Computed values

Task: estimate the ωB97M-V/SMD//B3LYP-D4 result for the aqueous cleavage of the Si-O bond of Si(OH)3-OSi(OH)3 (a cluster model of SiO2) by H2F3⁻ (3 further explicit waters, etchant at 1 mol/L, associative path) (remark: this method missed its lab check).
Answer: electronic energy ΔE of the prereaction complex referenced to the free reactants -84.4 kJ/mol, electronic energy of TS1 (Si–F bond formation) relative to the isolated reactants -44.0 kJ/mol, electronic energy of the adduct intermediate relative to the separated reactants -65.2 kJ/mol, ΔE(TS2, Si–O cleavage + H transfer) vs. separated reactants -51.1 kJ/mol and Eel(product complex) − Eel(separated reactants) -95.2 kJ/mol

Q: What does ωB97M-V/SMD//B3LYP-D4 give for the reaction in water of the HF2⁻ anion with the silicon nitride model compound Si(NH2)2(OH)-NHSiH3 to break the Si–N bond (associative pathway, 3 additional explicit waters, etchant concentration 1 mol/L) (remark: this method missed its lab check)?
A: The electronic energy ΔE of the prereaction complex referenced to the free reactants is -60.5 kJ/mol, the electronic energy of TS1 (Si–F bond formation) relative to the isolated reactants is -34.2 kJ/mol, the first-intermediate (adduct) electronic energy relative to the free reactants is -112.7 kJ/mol, the second-step (H transfer) transition-state electronic energy relative to the reactants at infinite separation is -30.4 kJ/mol, the ΔEel(separated reactants → adduct IM2) is -34.2 kJ/mol and the electronic energy change from the separated reactants to transition state 3 (hydrogen transfer) is -28.2 kJ/mol.

Task: estimate the ωB97M-V/SMD//B3LYP-D4 result for the aqueous cleavage of the Ge-Si bond of GeH(OH)2-SiH3 (a cluster model of SiGe) by HF (3 further explicit waters, etchant at 1 mol/L, associative path) (remark: this method missed its lab check).
Answer: electronic energy ΔE of the prereaction complex referenced to the free reactants -37.8 kJ/mol, electronic energy of the first saddle point (Ge–F bond making with 2 H transfers) relative to the separated-reactant asymptote 2.0 kJ/mol, first-intermediate (adduct) electronic energy relative to the free reactants -10.7 kJ/mol, electronic energy of the second transition state (Ge–Si bond breaking) with respect to the isolated reactants 104.3 kJ/mol, E_elec rel. to isolated reactants (2nd intermediate, bond broken, new group on centre) 104.0 kJ/mol and TS3 electronic energy relative to the sum of the isolated reactant energies (2-fold H transfer) 108.9 kJ/mol

Task: estimate the ωB97M-V/SMD//B3LYP-D4 result for Zr-N bond breaking at the oxidized surface of zirconium nitride (modeled by the cluster Zr(OH)3-NH2) by an aqueous F⁻ etchant (with 3 extra explicit water molecules and 1 M etchant, route where the new group first attaches to the metal) (remark: this method missed its lab check; includes the metal's uptake of water; the metal may hold too few waters).
Answer: electronic energy ΔE of the prereaction complex referenced to the free reactants -151.7 kJ/mol, electronic energy of TS1 (Zr–F bond formation) relative to the isolated reactants -117.6 kJ/mol, electronic energy of the pre-cleavage intermediate bearing a new non-water ligand on the metal, referenced to the free reactants -174.9 kJ/mol, electronic energy of the second transition state (Zr–N bond breaking) with respect to the isolated reactants -142.8 kJ/mol and Eel(product complex) − Eel(separated reactants) -166.4 kJ/mol

Task: estimate the ωB97M-V/SMD//B3LYP-D4 result for the reaction in which Cl2 in water oxidizes the indium–arsenic bond of the InAs model cluster In(OH)2(H2O)-AsH2 (3 extra explicit H2O, [etchant] = 1 M, multistep oxidation pathway) (remark: this method missed its lab check; includes the metal's uptake of water; the metal may hold too few waters).
Answer: electronic energy ΔE of the prereaction complex referenced to the free reactants -66.4 kJ/mol, electronic energy of the first transition state relative to the separated reactants (In-Cl forms, As-Cl forms and Cl-Cl breaks) -44.6 kJ/mol, electronic energy of the intermediate relative to the separated reactants (with the bond whole and a new group other than water on the metal after the oxidant has split) -333.9 kJ/mol, electronic energy of the second transition state (In–As bond breaking with 3 hydrogen transfers) with respect to the isolated reactants -307.1 kJ/mol and Eel(product complex) − Eel(separated reactants) -400.4 kJ/mol

Task: estimate the ωB97M-V/SMD//B3LYP-D4 result for the reaction in water in which ethaneperoxoic acid oxidizes the germanium cluster model GeH2(GeH3)-H at its Ge–H bond (one-step oxidation pathway at c_etchant = 1 M, model with 3 additional explicit H₂O) (remark: this method missed its lab check).
Answer: electronic energy ΔE of the prereaction complex referenced to the free reactants -27.2 kJ/mol and Eel(product complex) − Eel(separated reactants) -401.0 kJ/mol

Q: What does ωB97M-V/SMD//B3LYP-D4 give for aqueous H2O2 oxidation of the Si–H bond in the SiGeSn model cluster Si(SiH3)(SnH3)(OH)–H (one-step oxidation pathway at c_etchant = 1 M, model with 3 additional explicit H₂O) (remark: this method missed its lab check)?
A: The electronic energy ΔE of the prereaction complex referenced to the free reactants is -37.1 kJ/mol and the Eel(product complex) − Eel(separated reactants) is -481.4 kJ/mol.

Task: estimate the ωB97M-V/SMD//B3LYP-D4 result for the wet-etch step in which aqueous F⁻ breaks the Si-O bond of the SiO2 cluster model SiF3-OSiH3 (associative pathway, 3 additional explicit waters, etchant concentration 1 mol/L) (remark: this method missed its lab check).
Answer: electronic energy ΔE of the prereaction complex referenced to the free reactants -18.5 kJ/mol, first-intermediate (adduct) electronic energy relative to the free reactants -101.9 kJ/mol, TS2 electronic energy referenced to the free reactants (Si-O bond-forming step) -88.6 kJ/mol, ΔEel(separated reactants → adduct IM2) -114.3 kJ/mol, TS3 electronic energy relative to the sum of the isolated reactant energies (3-fold H transfer) -68.6 kJ/mol and relative electronic energy of intermediate 3 (adduct, separated reactants as zero) -90.4 kJ/mol

Q: What does ωB97M-V/SMD//B3LYP-D4 give for HF-assisted hydrolysis of the Si-F bond of SiH(SiH3)2-F (cluster model of halogen-etched Si) in water (direct reaction in 1 M etchant without forming an adduct, 3 extra explicit solvent waters) (remark: this method missed its lab check)?
A: The electronic energy ΔE of the prereaction complex referenced to the free reactants is -33.3 kJ/mol, the electronic energy of the transition state relative to the separated reactants (Si-O forms, Si-F breaks and 5 H transfers) is 9.8 kJ/mol and the Eel(product complex) − Eel(separated reactants) is -5.5 kJ/mol.

Q: What does ωB97M-V/SMD//B3LYP-D4 give for the aqueous cleavage of the Si-O bond of Si(OSiH3)(OH)2-OSiH3 (a cluster model of SiO2) by HF with HCl (3 further explicit waters, etchant at 1 mol/L, its parts already together, associative path) (remark: this method missed its lab check)?
A: The electronic energy ΔE of the prereaction complex referenced to the free reactants is -52.4 kJ/mol, the electronic energy of the first saddle point (Si–F bond making with 3 H transfers) relative to the separated-reactant asymptote is -10.7 kJ/mol, the first-intermediate (adduct) electronic energy relative to the free reactants is -62.4 kJ/mol, the second-step (H transfer) transition-state electronic energy relative to the reactants at infinite separation is -27.4 kJ/mol, the ΔEel(separated reactants → adduct IM2) is -30.5 kJ/mol and the electronic energy change from the separated reactants to transition state 3 (hydrogen transfer) is -28.3 kJ/mol.

Q: What does ωB97M-V/SMD//B3LYP-D4 give for aqueous-phase scission of the germanium–silicon bond in Ge(GeH3)(SiH3)(OH)-SiH3 (a molecular model for SiGe) by HF (direct reaction in 1 M etchant without forming an adduct, 3 extra explicit solvent waters) (remark: this method missed its lab check)?
A: The electronic energy ΔE of the prereaction complex referenced to the free reactants is -36.7 kJ/mol, the electronic energy of the transition state relative to the separated reactants (Ge-F forms, Ge-Si breaks and 2 H transfers) is 108.7 kJ/mol and the Eel(product complex) − Eel(separated reactants) is -59.2 kJ/mol.

Task: estimate the ωB97M-V/SMD//B3LYP-D4 result for the aqueous cleavage of the Si-H bond of SiH2(SiH3)-H (a cluster model of silicon) by HF (3 further explicit waters, etchant at 1 mol/L, direct path with no adduct) (remark: this method missed its lab check).
Answer: electronic energy ΔE of the prereaction complex referenced to the free reactants -14.0 kJ/mol, electronic energy of the transition state relative to the separated reactants (Si-F forms, Si-H breaks and 4 H transfers) 45.2 kJ/mol and Eel(product complex) − Eel(separated reactants) -66.3 kJ/mol

Q: What does ωB97M-V/SMD//B3LYP-D4 give for the aqueous cleavage of the Si-O bond of Si(CH3)3-OSi(OH)3 (a cluster model of a silylated oxide or low-k film) by two HF (3 further explicit waters, etchant at 1 mol/L, its parts already together, direct path with no adduct) (remark: this method missed its lab check)?
A: The electronic energy ΔE of the prereaction complex referenced to the free reactants is -40.6 kJ/mol, the electronic energy of the transition state relative to the separated reactants (Si-F forms, Si-O breaks and 5 H transfers) is 29.3 kJ/mol and the Eel(product complex) − Eel(separated reactants) is -47.0 kJ/mol.

Task: estimate the ωB97M-V/SMD//B3LYP-D4 result for the aqueous oxidation of the Si-H bond of Si(NH2)3-H (a cluster model of hydrogen-rich nitride or polysilazane) by HO2⁻ (3 extra explicit H2O, [etchant] = 1 M, multistep oxidation pathway) (remark: this method missed its lab check).
Answer: electronic energy ΔE of the prereaction complex referenced to the free reactants -41.4 kJ/mol, electronic energy of TS1 (Si–O bond formation) relative to the isolated reactants -23.8 kJ/mol, electronic energy of the adduct intermediate relative to the separated reactants -43.5 kJ/mol and Eel(product complex) − Eel(separated reactants) -501.6 kJ/mol

Task: estimate the ωB97M-V/SMD//B3LYP-D4 result for the aqueous cleavage of the Si-N bond of Si(OH)3-NH2 (a cluster model of silicon nitride) by acid hydrolysis with H3O⁺ (1 further explicit water, etchant at 1 mol/L, associative path) (remark: this method missed its lab check; with so few waters the separated reactants lie too high, so the etchant seems too reactive).
Answer: electronic energy ΔE of the prereaction complex referenced to the free reactants -89.3 kJ/mol, electronic energy of TS1 (Si–O bond formation) relative to the isolated reactants -84.5 kJ/mol, electronic energy of the adduct intermediate relative to the separated reactants -99.7 kJ/mol, ΔE(TS2, Si–N cleavage + H transfer) vs. separated reactants -45.0 kJ/mol and Eel(product complex) − Eel(separated reactants) -153.5 kJ/mol

Task: estimate the ωB97M-V/SMD//B3LYP-D4 result for H3O⁺-assisted cleavage of the B–O bond by HF in water for the B(OH)2-OB(OH)2 cluster model of B2O3 (3 extra explicit H2O, [preassociated etchant] = 1 M, associative mechanism) (remark: this method missed its lab check).
Answer: electronic energy ΔE of the prereaction complex referenced to the free reactants -35.3 kJ/mol, electronic energy of the first saddle point (B–F bond making with 3 H transfers) relative to the separated-reactant asymptote -9.2 kJ/mol, first-intermediate (adduct) electronic energy relative to the free reactants -63.7 kJ/mol, second-step (2 H transfers) transition-state electronic energy relative to the reactants at infinite separation -37.3 kJ/mol, ΔEel(separated reactants → adduct IM2) -49.3 kJ/mol and ΔEel of the B–O bond-breaking transition state TS3 vs. separated reactants -42.8 kJ/mol

Q: What does ωB97M-V/SMD//B3LYP-D4 give for H3PO4-promoted Si–N hydrolysis of the silicon nitride model cluster Si(NHSiH3)2(NH2)-NH2 in water (associative pathway, 3 additional explicit waters, etchant concentration 1 mol/L) (remark: this method missed its lab check)?
A: The electronic energy ΔE of the prereaction complex referenced to the free reactants is -70.8 kJ/mol, the electronic energy of TS1 (Si–O bond formation) relative to the isolated reactants is -60.8 kJ/mol, the first-intermediate (adduct) electronic energy relative to the free reactants is -113.9 kJ/mol, the second-step (2 H transfers) transition-state electronic energy relative to the reactants at infinite separation is -89.1 kJ/mol, the ΔEel(separated reactants → adduct IM2) is -132.9 kJ/mol and the relative electronic energy of TS3 (Si–O bond forming, separated reactants = 0) is -100.2 kJ/mol.

Task: estimate the ωB97M-V/SMD//B3LYP-D4 result for the aqueous-phase reaction between HF2⁻ and SiH(OH)2–OSiH3 (hydrogen silsesquioxane cluster model) that breaks the Si–O bond (associative pathway, 3 additional explicit waters, etchant concentration 1 mol/L) (remark: this method missed its lab check).
Answer: electronic energy ΔE of the prereaction complex referenced to the free reactants -49.6 kJ/mol, electronic energy of TS1 (Si–F bond formation) relative to the isolated reactants -30.3 kJ/mol, electronic energy of the adduct intermediate relative to the separated reactants -43.4 kJ/mol, ΔE(TS2, Si–O cleavage + H transfer) vs. separated reactants -35.6 kJ/mol and Eel(product complex) − Eel(separated reactants) -56.0 kJ/mol

Task: estimate the ωB97M-V/SMD//B3LYP-D4 result for the aqueous oxidation of the Si-P bond of SiH2(OH)-PH2 (a cluster model of phosphorus-doped silicon) by peracetic acid (3 extra explicit H2O, [etchant] = 1 M, multistep oxidation pathway) (remark: this method missed its lab check).
Answer: electronic energy ΔE of the prereaction complex referenced to the free reactants -33.9 kJ/mol, electronic energy of the first transition state relative to the separated reactants (P-O forms and O-O breaks) 44.0 kJ/mol, electronic energy of the first intermediate relative to the separated reactants (with the bond whole after the oxidant has split) -338.6 kJ/mol, TS2 electronic energy referenced to the free reactants (Si-O bond-forming step) -326.7 kJ/mol, electronic energy of the second intermediate relative to the separated reactants (adduct after the oxidant has split) -393.8 kJ/mol and electronic energy of the third intermediate relative to the separated reactants (with the bond whole after the oxidant has split) -363.6 kJ/mol

Q: What does ωB97M-V/SMD//B3LYP-D4 give for the aqueous cleavage of the Si-Si bond of SiH(SiH3)2-SiH3 (a cluster model of silicon) by HF2⁻ (3 further explicit waters, etchant at 1 mol/L, associative path) (remark: this method missed its lab check)?
A: The electronic energy ΔE of the prereaction complex referenced to the free reactants is -21.0 kJ/mol, the electronic energy of the first saddle point (Si–F bond making with 2 H transfers) relative to the separated-reactant asymptote is 16.5 kJ/mol, the electronic energy of the adduct intermediate relative to the separated reactants is 10.1 kJ/mol, the electronic energy of the second transition state relative to the separated reactants (Si-Si breaks and H transfer) is 65.9 kJ/mol and the Eel(product complex) − Eel(separated reactants) is -105.8 kJ/mol.

Task: estimate the ωB97M-V/SMD//B3LYP-D4 result for the aqueous oxidation of the Si-H bond of Si(NH2)3-H (a cluster model of hydrogen-rich nitride or polysilazane) by peracetic acid (3 extra explicit H2O, [etchant] = 1 M, multistep oxidation pathway) (remark: this method missed its lab check).
Answer: electronic energy ΔE of the prereaction complex referenced to the free reactants -45.2 kJ/mol, electronic energy of the adduct intermediate relative to the separated reactants -97.1 kJ/mol, electronic energy of the second transition state relative to the separated reactants (H-O forms, Si-H breaks and O-O breaks) -32.0 kJ/mol and Eel(product complex) − Eel(separated reactants) -610.2 kJ/mol

Task: estimate the ωB97M-V/SMD//B3LYP-D4 result for the aqueous cleavage of the Ta-O bond of TaO(OH)2-OTaO(OH)2 (a cluster model of Ta2O5) by acid hydrolysis with H3O⁺ (4 further explicit waters, etchant at 1 mol/L, hydrolysis) (remark: this method missed its lab check; includes the metal's uptake of water; the metal may hold too few waters; forms with a further bridge, which can be much lower, were left out).
Answer: electronic energy ΔE of the prereaction complex referenced to the free reactants -166.4 kJ/mol, Eel(TS) − ΣE_el(isolated reactants) for Ta–O cleavage -89.2 kJ/mol and Eel(product complex) − Eel(separated reactants) -114.8 kJ/mol

Task: estimate the ωB97M-V/SMD//B3LYP-D4 result for the reaction in which HF, acting with H3PO4, splits the Si–O bond of Si(CH3)3–OSiH3 (a cluster model of a low-dielectric-constant organosilicate) in water (direct reaction with 1 M pre-associated etchant without forming an adduct, 3 extra explicit solvent waters) (remark: this method missed its lab check).
Answer: electronic energy ΔE of the prereaction complex referenced to the free reactants -35.5 kJ/mol, electronic energy of the transition state relative to the separated reactants (Si-F forms, Si-O breaks and 4 H transfers) 36.9 kJ/mol and Eel(product complex) − Eel(separated reactants) -35.1 kJ/mol

Task: estimate the ωB97M-V/SMD//B3LYP-D4 result for the aqueous oxidation of the Si-Si bond of Si(OH)-Si under the dimer of a nine-atom cage cut from Si(100) and capped with H (a cluster model of silicon) by H2O2 (3 further explicit waters, etchant at 1 mol/L, multistep oxidation) (remark: this method missed its lab check).
Answer: electronic energy ΔE of the prereaction complex referenced to the free reactants -37.1 kJ/mol, Eel(TS1) − Eel(separated reactants) for Si–O bond formation with H transfer 20.2 kJ/mol, electronic energy of the adduct intermediate relative to the separated reactants 16.1 kJ/mol, electronic energy of the second transition state relative to the separated reactants (Si-O forms, Si-Si breaks, O-O breaks and 3 H transfers) 32.6 kJ/mol and Eel(product complex) − Eel(separated reactants) -550.8 kJ/mol